{"compound": "silver copper sulfide", "space_group": "Cmcm", "system": "(010)-oriented surface, 13.7 Å thick", "method": "PBE+D3(BJ)", "remark": "doubtful: it includes the strain energy of another functional's geometry", "surface energy [J/m2]": 0.75}
{"compound": "CaCO", "space_group": "I4mm", "system": "(100)-oriented surface, 7.2 Å thick", "method": "DFT (PBE)", "remark": "doubtful: it includes the strain energy of another functional's geometry", "surface energy [J/m2]": 0.43}
{"compound": "hcp Re", "space_group": "P63/mmc", "system": "(11-20) surface, 5.5 Å film", "method": "PET-OMAD-S (machine-learned potential)", "surface energy [J/m2]": 3.39}
{"compound": "3R-calcium disilicide", "system": "(10-11)-oriented surface, 19.4 Å thick", "method": "DFT (PBE)", "remark": "doubtful: it includes the strain energy of another functional's geometry", "surface energy [J/m2]": 0.93}
{"compound": "Li2Sn5", "space_group": "P4/mbm", "system": "(100)-oriented surface, 5.1 Å thick", "method": "PBE+D3(BJ)", "surface energy [J/m2]": 0.67}
{"compound": "VCrMo2N4", "space_group": "P-3m1", "system": "(11-20)-oriented surface, 7.0 Å thick", "method": "DFT (PBE)", "remark": "doubtful", "surface energy [J/m2]": 2.27}
{"compound": "Fe3Pd", "space_group": "Cmmm", "system": "(010)-oriented surface, 8.4 Å thick", "method": "WC", "remark": "doubtful: it includes the strain energy of another functional's geometry", "surface energy [J/m2]": 2.21}
{"compound": "TaNbAsP", "space_group": "Imm2", "system": "(100) surface, 6.7 Å film", "method": "PET-MAD-S 1.6 (machine-learned potential)", "surface energy [J/m2]": 2.50}
{"compound": "ZrTi2N3", "space_group": "P-3m1", "system": "(10-10)-oriented surface, 8.0 Å thick", "method": "DFT (PBE)", "surface energy [J/m2]": 2.50}
{"compound": "chalcopyrite silver gallium sulfide", "space_group": "I-42d", "system": "(110)-oriented surface, 8.2 Å thick", "method": "vdW-DF", "remark": "doubtful: it includes the strain energy of another functional's geometry", "surface energy [J/m2]": 0.44}
{"compound": "InAuSb2", "space_group": "P3m1", "system": "(11-20) surface, 8.6 Å film", "method": "PET-OMat-S (machine-learned potential)", "surface energy [J/m2]": 0.18}
{"compound": "wurtzite ZnS", "space_group": "P63mc", "system": "(10-10) surface, 13.1 Å film", "method": "DFT (r2SCAN)", "remark": "doubtful: it includes the strain energy of another functional's geometry", "surface energy [J/m2]": 0.50}
{"compound": "ordered Ga0.2Al0.8As", "space_group": "Cm", "system": "(010)-oriented surface, 6.0 Å thick", "method": "optB88-vdW", "remark": "doubtful: it includes the strain energy of another functional's geometry", "surface energy [J/m2]": 0.90}
{"compound": "orthorhombic platinum silicide", "space_group": "Pnma", "system": "(001)-oriented surface, 12.0 Å thick", "method": "DFT (PBE)", "surface energy [J/m2]": 1.43}
{"compound": "TaVO5", "space_group": "P2_1/m", "system": "(010)-oriented surface, 7.5 Å thick", "method": "DFT (r2SCAN)", "surface energy [J/m2]": 0.65}
{"compound": "ThRhSi3", "space_group": "I4mm", "system": "(100)-oriented surface, 4.2 Å thick", "method": "DFT (PBEsol)", "surface energy [J/m2]": 1.51}